First-principles data

Calculations on the gas-phase ligand exchange Ti(CH3)Cl3 + AlH3 → TiHCl3 + AlH2(CH3) with transition-state theory with Eckart tunneling on ωB97M-V//ωB97X-D3(BJ) (remark: not checked against measurements; a lower saddle may exist; overstated, as the saddle lies below the reactants) yield a log10 of the bimolecular rate constant in cm³/(molecule·s) at 100 °C (high-pressure limit) of -14.3, a log10 of the bimolecular rate constant in cm³/(molecule·s) at 200 °C (high-pressure limit) of -14.2, a log10 of the bimolecular rate constant in cm³/(molecule·s) at 300 °C (high-pressure limit) of -14.0 and a log10 of the bimolecular rate constant in cm³/(molecule·s) at 400 °C (high-pressure limit) of -13.9.

Calculations on wurtzite AlN with 4.17% Ca and 4.17% Ti on the cation sublattice (stress-free, one quasi-random Al44Ca2Ti2N48 cell, lowest unconstrained path found for polarization reversal in 48 formula units) with HSE06 on r2SCAN+rVV10 geometries yield a theoretical energy gap (at the transition state) of 3.90 eV.

Calculations on Cu on Al's site in YAl3N4 in Cm (an ordered alloy, on the 2a site with 4 N neighbours at a mean 1.96 Å) with r2SCAN with HSE06 band edges (remark: a charge may not be stable; the carriers may be the host's own; this method missed its lab check) yield a max. stable charge state q of 4 e.

With r²SCAN, we obtain for P on Si's site next to interstitial H in α-quartz SiO2 in P3221 (charge 0, C1 symmetry, atom: the defect's P, with 1 H and 4 O as neighbours) a highest single-atom vibrational wavenumber with all other atoms frozen of 674 cm⁻¹, a ν̃_E (intermediate-stiffness axis, all other atoms fixed) of 662 cm⁻¹ and an Einstein wavenumber along the softest principal axis (all other atoms fixed) of 649 cm⁻¹.

Calculations on the precomplex for the vapor-phase conversion of HfI$_{4}$ and Si(OH)(NH$_{2}$)$_{3}$ into Hf(OSi(NH$_{2}$)$_{3}$)I3 and HI (singlet; second reactant: a molecular model of a silanol on nitride; surface modeled: silicon nitride) with PW6B95-D3(BJ)//ωB97X-D3(BJ) (remark: not checked against measurements) yield a ΔH(298 K) relative to separated reactants of -139.0 kJ mol⁻¹.

Calculations on the Si-terminated IrSi(011) surface with one Si atom at 1.5 Å depth replaced by Al (axes b < a < c) with rev-vdW-DF2 (remark: this method missed its lab check on pure metals) yield a substitution energy E$_{sub}$ (Al on the Si site, elemental solid reference states) of 0.28 eV and a seg. energy (ref. like site at depth 4.5 Å, negative favors this site) of 0.05 eV.

Calculations on the removal of one oxygen atom from an isolated S(O)H molecule to leave SH with ωB97M-V//ωB97X-D3(BJ) (remark: not checked against measurements) yield an energy required to break the bond at T = 0 K of 4.23 eV.

Calculations on the elementary step CF$_{2}$O* + * → CFO* + F* on Cu(111) with rev-vdW-DF2 (remark: this method missed its lab check) yield an E$_{TS}$ − E$_{IS}$, with the adsorbed reactant as initial state of 0.48 eV and an energy of the activated complex relative to the reactant in the gas phase of 0.31 eV.

Calculations on the aqueous conversion of [Cu(C3H4N2)(OH)(H2O)3]⁺ (square pyramidal, doublet, ligand bound by 1 ring N, protonated at ring N) to [Cu(C3H4N2)(OH)(H2O)4]⁺ (octahedral, doublet, ligand bound by 1 ring N, protonated at ring N) (balanced by liquid water; ligand, in any protonation state: imidazole) with r2SCAN-D4/SMD//B3LYP-D4 with no outer waters (remark: not checked against measurements) yield a standard ΔG at 25 °C of 6.7 kJ mol⁻¹.

Calculations on an isolated 0.76 nm thick (100) slab of Rh in Fm$\bar{3}$m (4 atomic layers, with 6.9 H atoms/nm² adsorbed in an ordered layer on the top face) with r²SCAN (remark: not checked against measurements; magnetic here, unlike the bulk, perhaps spuriously) yield an energy of adsorption per hydrogen atom from 1/2 H$_{2}$, negative when bound, neglecting zero-point vibrations of -0.60 eV.

Calculations on the reaction pyridine → C5H4N* + H* (by C-H scission) on amorphous MoO$_{3}$ slab with a surface OH density of 4.1 per nm², modeling the native oxide on molybdenum (1.46 nm² cell) with HSE06-D3(BJ)//r2SCAN+rVV10 (remark: not checked against measurements; one patch of a glass that a learned potential made) yield an energy change of reaction from isolated reactants to adsorbed products of -1.47 eV.

Calculations on the removal of one surface atom as NiI(g) on (010)-oriented NiSi (Pnma axes, b shortest) with 10.6 iodine atoms per square nanometer adsorbed on its previously bare surface (1.13 nm² cell) with r2SCAN+rVV10 (remark: not checked against measurements; a rebuilt layer, which a real surface needn't reach; an upper bound; the starting surface has a lower form) yield a lowest-energy removal cost among the sites examined, any ligands taken off the surface of 4.18 eV.

With r²SCAN, we obtain for interstitial titanium in diamond-cubic Ge (net spin 2 μB at charge +2 and 3 μB at charge +1) (remark: one charge would lose its carrier to a band; such values missed their lab check) a PL band width W(0 K) for electron capture by the +2 state of 0.07 eV.

Calculations on Si dangling-bond defect of the Si_2O≡Si type near the interface of Al$_{2}$O$_{3}$ on Si(001) (0.6 Å into the Si from interface 1, the upper (001) face of Si against Al2O3, total charge 0, reaction: Si-H + H2O → Si-OH + H2) with HSE (remark: one path at one site in one model; not checked against measurements) yield an E$_{rel}$ of the initial state (ref. charge-neutral passivated site alone and free H$_{2}$O) of -0.03 eV, a transition-state energy E$_{TS}$ referenced to the isolated neutral passivated dangling bond and H$_{2}$O(g) of 1.25 eV and a final-state energy E$_{FS}$ measured from the neutral passivated site and gas-phase H$_{2}$O at infinite separation of 0.03 eV.

With LAK on r2SCAN geometries, we obtain for an H atom (neighbours In at 1.76 Å (which has 4 O), Zn at 2.10 Å (4 O); nearest O at 2.50 and 2.60 Å) at interstitial H (charge -1; as H on metal; nearest metals In at 1.8 Å, Zn at 2.1 Å, In at 2.8 Å, Ga at 3.1 Å and Zn at 3.3 Å) in InGaZnO$_{4}$ (amorphous, quench rate = 270 K/ps) (remark: such values missed their lab check, which had only other elements; a learned potential made the glass; usually not the lowest form at this charge; includes a lasting rearrangement of the glass) an electric quadrupole coupling constant C_Q of the ²H nucleus of 0.066 MHz and a quadrupolar asymmetry of 0.10.

Calculations on the initial uptake of MoO2Cl2 after the inhibitor 3-hexyne (100 Pa; a layer with a one-molecule gap in each cell wherever it stays) on pristine Mo(110) compared to a-HfO$_{2}$ with a surface OH density of 6.7 per nm² (precursor at 10 Pa) with transition-state theory on r2SCAN+rVV10 (no better than guessing on published processes) (remark: this method missed its lab check on sticking probabilities; first steps on ideal surfaces, not a film's selectivity; one patch of a glass that a learned potential made; this approach missed its lab check on selectivity; uptake on Mo(110) may be too high) yield a log10 of the uptake rate ratio of Mo(110) to HfO$_{2}$ at 250 °C of 0.0, a log10 of the uptake rate ratio of Mo(110) to HfO$_{2}$ at 400 °C of 0.0 and a log10 of the uptake rate ratio of Mo(110) to HfO$_{2}$ at 550 °C of 0.0.